Simulation summary

Cd5Zn3S3Se5 (space group P3m1), Te substituting for S (site 1 of 3), 1 in 9 | DFT (LDA) (remark: doubtful: it includes the strain energy of another functional's geometry) | ΔE_sub: 0.52 eV